Q: What does PET-OMat-S (machine-learned potential) give for Ag2SiTe3 [Imm2]?
A: The bulk modulus B0 is 39 GPa.

Task: estimate the HISS result for Ge3PO4F3 [P1].
Answer: bulk modulus B0 10 GPa

Q: What does PET-OMat-S (machine-learned potential) give for Hf3AuN [Pm-3m]?
A: The bulk modulus B0 is 171 GPa.

Q: What does SevenNet-0 (machine-learned potential) give for Zr4RhGe [I422]?
A: The bulk modulus B0 is 125 GPa.

Q: What does EAM (force field) give for Co2NiCu3 [P3m1]?
A: The bulk modulus B0 is 141 GPa.

Q: What does r2SCAN give for Mg3NiO4 [Cmmm]?
A: The bulk modulus B0 is 178 GPa.

Task: estimate the PBEsol result for RhInBi [F-43m].
Answer: bulk modulus B0 101 GPa

Task: estimate the MEAM (force field) result for Pt2Ni5 [C2/m].
Answer: bulk modulus B0 208 GPa

Task: estimate the PBEsol result for La5Au [P4/mmm].
Answer: bulk modulus B0 34 GPa

Q: What does PET-OMat-S (machine-learned potential) give for ZrNb3C2N2 [P4/mmm]?
A: The bulk modulus B0 is 270 GPa.

Task: estimate the MEAM (force field) result for FeCo2Ni5 [Cmmm].
Answer: bulk modulus B0 196 GPa

Q: What does rigid-ion Morse (force field) give for ordered Mg2Si0.5Ge0.5O4 [F-43m]?
A: The bulk modulus B0 is 174 GPa.

Q: What does PET-OMAD-S (machine-learned potential) give for HfZr3NbN5 [I4mm]?
A: The bulk modulus B0 is 257 GPa.

Q: What does PET-MAD-S 1.6 (machine-learned potential) give for Al3Ga2N3As2 [C2]?
A: The bulk modulus B0 is 127 GPa.

Task: estimate the PBEsol result for Rh3Ni2CuAl6 [C2/m].
Answer: bulk modulus B0 184 GPa

Q: What does PBEsol give for ScAu2AgGa2 [P-3m1]?
A: The bulk modulus B0 is 115 GPa.

Task: estimate the SevenNet-0+D3(BJ) (machine-learned potential) result for ordered In0.5Ga0.5Se0.875Te0.125 [Pm].
Answer: bulk modulus B0 31 GPa

Q: What does SevenNet-0 (machine-learned potential) give for Co3NiAu2Cu2N2 [Fmmm]?
A: The bulk modulus B0 is 134 GPa.

Q: What does PET-OMat-S (machine-learned potential) give for BaCuPS4 [I-4]?
A: The bulk modulus B0 is 32 GPa.

Q: What does PBEsol give for ordered In0.4Al0.6P [R3m]?
A: The bulk modulus B0 is 78 GPa.

Q: What does PBEsol give for ordered InP0.25Sb0.75 [R3m]?
A: The bulk modulus B0 is 47 GPa.

Q: What does PET-OMat-S (machine-learned potential) give for ordered Sc0.75Al0.25N [P-43m]?
A: The bulk modulus B0 is 147 GPa.

Task: estimate the MACE-MPA-0 (machine-learned potential) result for Fe3Co2Ni7 [Pmmm].
Answer: bulk modulus B0 200 GPa

Q: What does PET-MAD-S 1.6 (machine-learned potential) give for PdAu4In [C2/m]?
A: The bulk modulus B0 is 116 GPa.

Task: estimate the PBEsol result for Cd2ZnS2Te [P3m1].
Answer: bulk modulus B0 57 GPa

Task: estimate the r2SCAN result for SrCa3MgIn3 [R3m].
Answer: bulk modulus B0 33 GPa

Q: What does MACE-MPA-0 (machine-learned potential) give for HfCrRuAl [F-43m]?
A: The bulk modulus B0 is 163 GPa.

Q: What does PBEsol give for Cs2ZnSnTe4 [I-42m]?
A: The bulk modulus B0 is 18 GPa.

Task: estimate the PET-OMAD-S (machine-learned potential) result for Lu3Au5 [P-62m].
Answer: bulk modulus B0 101 GPa

Task: estimate the optPBE-vdW result for Cu3ScIn2O6 [C2/m].
Answer: bulk modulus B0 122 GPa

Q: What does PET-OMAD-S (machine-learned potential) give for Ag2CuInS4 [I-4]?
A: The bulk modulus B0 is 72 GPa.

Task: estimate the PBEsol result for NaPdO6I [P312].
Answer: bulk modulus B0 59 GPa